Simulation summary

| Compound | Symmetry | System | Theory | Remark | Lowest plasmon energy (best-conducting or mean polarization) [eV] |
|---|---|---|---|---|---|
| BaSi2Zn2 | No. 139 | - | r²SCAN, for the best-conducting or the mean polarisation | above a zero of ε1 at 0.98 eV that is too damped to count | 12.87 |
| Au4Sn5 | No. 87 | wavelength: 633, thickness: 10 | PBEsol, for the best-conducting or the mean polarisation | - | 12.04 |
| As2Zr | No. 129 | wavelength: 633, thickness: 10 | r²SCAN, for the best-conducting or the mean polarisation | - | 18.81 |
| BaBi2Cd | No. 139 | - | r²SCAN+rVV10, for the best-conducting or the mean polarisation | - | 11.31 |
| B2Hf2HgTe | No. 164 | - | r²SCAN+rVV10, for the best-conducting or the mean polarisation | - | 18.48 |
| Ca2Mg2Hg | I4/mmm | - | r²SCAN, for the best-conducting or the mean polarisation | - | 9.29 |
| AlInPt | No. 123 | - | r²SCAN, for the best-conducting or the mean polarisation | above a zero of ε1 at 2.83 eV that is too damped to count | 14.79 |
| CaZnSb2 | I4/mmm | - | r²SCAN+rVV10, for the best-conducting or the mean polarisation | - | 14.63 |
| CaInSn2 | No. 123 | wavelength: 633, thickness: 10 | PBEsol, for the best-conducting or the mean polarisation | - | 12.19 |
| CaCd5Li2Mg2 | No. 123 | - | r²SCAN, for the best-conducting or the mean polarisation | - | 8.81 |
| Al3CaGe | No. 107 | - | r²SCAN, for the best-conducting or the mean polarisation | - | 14.04 |
| Cl2Ru6Sc7 | No. 139 | wavelength: 633, thickness: 10 | r²SCAN+rVV10, for the best-conducting or the mean polarisation | - | 10.85 |